crystal; symmetry; case; method; result
Al₂In₂P₃As; R3m, rhombohedral; -; PET-OMAD-S (machine-learned potential); lowest zone-center optical phonon frequency (negative if imaginary) 38.59 cm^-1
SnInCu₁₀; C2/m, monoclinic; (010)-plane biaxial strain: -2.4%; PBEsol; "strain energy 8.683 meV/atom; average of the two in-plane principal stresses (tension taken as positive) -4.476 GPa"